{"compound": "alpha-Al2O3", "space_group": "R-3c", "system": "Ge on Al's site next to Ge on Al's site, in its lowest form at each charge", "method": "HSE06", "remark": "the pair may not be bound; its two charges lie on unlike sites or axes; not checked against measurements", "(+2/0) charge transition level above the VBM at -1.5% hydrostatic volume change [eV]": 5.213, "(+2/0) charge transition level above the VBM at +1.5% hydrostatic volume change [eV]": 4.999, "(+2/0) charge transition level above the VBM at -2% biaxial strain in the (001) plane [eV]": 5.318, "(+2/0) charge transition level above the VBM at +2% biaxial strain in the (001) plane [eV]": 4.664, "(+2/0) charge transition level above the VBM at -1% strain under uniaxial stress along [100], most favorable defect orientation [eV]": 5.142, "(+2/0) charge transition level above the VBM at +1% strain under uniaxial stress along [100], most favorable defect orientation [eV]": 5.026}
{"compound": "diamond cubic Si", "space_group": "Fd-3m, #227", "system": "Ga(Si)-v(Si) associate, lowest-energy structure taken separately for each charge", "method": "HSE06", "remark": "the spin is unsure", "(0/-1) charge transition level above the VBM at -1.5% hydrostatic volume change [eV]": 0.660, "(0/-1) charge transition level above the VBM at +1.5% hydrostatic volume change [eV]": 0.664, "Ev-referenced 0/-1 charge-state transition energy at +2% biaxial strain in the (001) plane, most favourable orientation [eV]": 0.563, "(0/-1) charge transition level above the VBM at -1% strain under uniaxial stress along [110], most favorable defect orientation [eV]": 0.654, "(0/-1) charge transition level above the VBM at +1% strain under uniaxial stress along [110], most favorable defect orientation [eV]": 0.643}
{"compound": "quartz (SiO₂)", "space_group": "P3₂21, #154", "system": "C(Si)-Ge(Si) associate, lowest-energy structure taken separately for each charge", "method": "HSE06", "remark": "the supercell may bias an open shell's anisotropy; not checked against measurements", "(+1/0) charge transition level above the VBM at -1.5% hydrostatic volume change [eV]": 0.858, "(+1/0) charge transition level above the VBM at +1.5% hydrostatic volume change [eV]": 0.962, "(+1/0) charge transition level above the VBM at -2% biaxial strain in the (001) plane [eV]": 0.813, "(+1/0) charge transition level above the VBM at +2% biaxial strain in the (001) plane [eV]": 1.014, "(+1/0) charge transition level above the VBM at -1% strain under uniaxial stress along [100], most favorable defect orientation [eV]": 0.907, "(+1/0) charge transition level above the VBM at +1% strain under uniaxial stress along [100], most favorable defect orientation [eV]": 0.914}
{"compound": "zinc-blende AlAs", "space_group": "F-43m, #216", "system": "Cu(Al), lowest-energy structure taken separately for each charge", "method": "HSE06", "remark": "not checked against measurements", "(-1/-2) charge transition level above the VBM at -1.5% hydrostatic volume change [eV]": 1.067, "(-1/-2) charge transition level above the VBM at +1.5% hydrostatic volume change [eV]": 1.043, "Ev-referenced -1/-2 charge-state transition energy at -2% biaxial strain in the (001) plane, most favourable orientation [eV]": 1.061, "Ev-referenced -1/-2 charge-state transition energy at +2% biaxial strain in the (001) plane, most favourable orientation [eV]": 1.025, "(-1/-2) charge transition level above the VBM at -1% strain under uniaxial stress along [110], most favorable defect orientation [eV]": 1.038, "(-1/-2) charge transition level above the VBM at +1% strain under uniaxial stress along [110], most favorable defect orientation [eV]": 1.049}
{"compound": "wurtzite AlN", "system": "Ca(Al)-Hᵢ associate, lowest-energy structure taken separately for each charge", "method": "HSE06", "remark": "the pair may not be bound; not checked against measurements", "(0/-2) charge transition level above the VBM at -1.5% hydrostatic volume change [eV]": 4.189, "(0/-2) charge transition level above the VBM at +1.5% hydrostatic volume change [eV]": 4.135, "(0/-2) charge transition level above the VBM at -2% biaxial strain in the (001) plane [eV]": 4.380, "(0/-2) charge transition level above the VBM at +2% biaxial strain in the (001) plane [eV]": 3.925, "(0/-2) charge transition level above the VBM at -1% strain under uniaxial stress along [100], most favorable defect orientation [eV]": 4.204, "(0/-2) charge transition level above the VBM at +1% strain under uniaxial stress along [100], most favorable defect orientation [eV]": 4.114}
{"compound": "monoclinic HfO2", "space_group": "P21/c", "system": "Sn on Hf's site next to W on Hf's site, in its lowest form at each charge", "method": "HSE06", "remark": "the supercell may bias an open shell's anisotropy; its two charges lie on unlike sites or axes; not checked against measurements", "(+1/0) charge transition level above the VBM at -1.5% hydrostatic volume change [eV]": 3.559, "(+1/0) charge transition level above the VBM at +1.5% hydrostatic volume change [eV]": 3.520, "(+1/0) charge transition level above the VBM at -2% biaxial strain in the (001) plane [eV]": 3.763, "(+1/0) charge transition level above the VBM at +2% biaxial strain in the (001) plane [eV]": 3.368, "ε(+1/0) − E_VBM under [100] uniaxial stress at -1% strain [eV]": 3.578, "ε(+1/0) − E_VBM under [100] uniaxial stress at +1% strain [eV]": 3.483}
{"compound": "ordered Hf₀.₅Zr₀.₅O₂", "space_group": "Pc, #7", "system": "F(O)-La(Hf) associate, ordered phase of the alloy, minimum-energy defect configuration at each q", "method": "HSE06", "remark": "the supercell may bias an open shell's anisotropy; not checked against measurements", "(-1/-2) charge transition level above the VBM at -1.5% hydrostatic volume change [eV]": 5.338, "(-1/-2) charge transition level above the VBM at +1.5% hydrostatic volume change [eV]": 5.251, "(-1/-2) charge transition level above the VBM at +2% biaxial strain in the (001) plane [eV]": 5.284, "ε(-1/-2) − E_VBM under [100] uniaxial stress at -1% strain [eV]": 5.289}
{"compound": "4H-SiC", "space_group": "P6₃mc, #186", "system": "N(C)-Nᵢ associate, lowest-energy structure taken separately for each charge", "method": "HSE06", "remark": "its two charges lie on unlike sites or axes; not checked against measurements", "(+1/0) charge transition level above the VBM at -1.5% hydrostatic volume change [eV]": 0.778, "(+1/0) charge transition level above the VBM at +1.5% hydrostatic volume change [eV]": 0.739, "(+1/0) charge transition level above the VBM at -2% biaxial strain in the (001) plane [eV]": 0.757, "(+1/0) charge transition level above the VBM at +2% biaxial strain in the (001) plane [eV]": 0.647, "(+1/0) charge transition level above the VBM at -1% strain under uniaxial stress along [100], most favorable defect orientation [eV]": 0.676, "(+1/0) charge transition level above the VBM at +1% strain under uniaxial stress along [100], most favorable defect orientation [eV]": 0.706}
{"compound": "zinc-blende GaAs", "space_group": "F-43m, #216", "system": "Pt(Ga), lowest-energy structure taken separately for each charge", "method": "HSE06", "remark": "the spin is unsure", "(0/-1) charge transition level above the VBM at -1.5% hydrostatic volume change [eV]": 0.703, "(0/-1) charge transition level above the VBM at +1.5% hydrostatic volume change [eV]": 0.705, "Ev-referenced 0/-1 charge-state transition energy at -2% biaxial strain in the (001) plane, most favourable orientation [eV]": 0.539, "Ev-referenced 0/-1 charge-state transition energy at +2% biaxial strain in the (001) plane, most favourable orientation [eV]": 0.493, "(0/-1) charge transition level above the VBM at -1% strain under uniaxial stress along [110], most favorable defect orientation [eV]": 0.625, "(0/-1) charge transition level above the VBM at +1% strain under uniaxial stress along [110], most favorable defect orientation [eV]": 0.615}
{"compound": "ZrSiO4", "space_group": "I41/amd", "system": "La on Zr's site next to P on Si's site, in its lowest form at each charge", "method": "HSE06", "remark": "its two charges lie on unlike sites or axes; not checked against measurements", "(0/-2) charge transition level above the VBM at -1.5% hydrostatic volume change [eV]": 5.937, "(0/-2) charge transition level above the VBM at +1.5% hydrostatic volume change [eV]": 5.784, "(0/-2) charge transition level above the VBM at -2% biaxial strain in the (001) plane [eV]": 5.863, "(0/-2) charge transition level above the VBM at +2% biaxial strain in the (001) plane [eV]": 5.856, "(0/-2) charge transition level above the VBM at -1% strain under uniaxial stress along [100], most favorable defect orientation [eV]": 5.864, "(0/-2) charge transition level above the VBM at +1% strain under uniaxial stress along [100], most favorable defect orientation [eV]": 5.861}
{"compound": "wurtzite ZnO", "system": "Li(Zn)-Na(Zn) associate, lowest-energy structure taken separately for each charge", "method": "HSE06", "remark": "the pair may not be bound; its two charges lie on unlike sites or axes; not checked against measurements", "(-1/-2) charge transition level above the VBM at -1.5% hydrostatic volume change [eV]": 1.075, "(-1/-2) charge transition level above the VBM at +1.5% hydrostatic volume change [eV]": 1.110, "(-1/-2) charge transition level above the VBM at -2% biaxial strain in the (001) plane [eV]": 1.094, "(-1/-2) charge transition level above the VBM at +2% biaxial strain in the (001) plane [eV]": 1.092, "(-1/-2) charge transition level above the VBM at -1% strain under uniaxial stress along [100], most favorable defect orientation [eV]": 1.086, "(-1/-2) charge transition level above the VBM at +1% strain under uniaxial stress along [100], most favorable defect orientation [eV]": 1.083}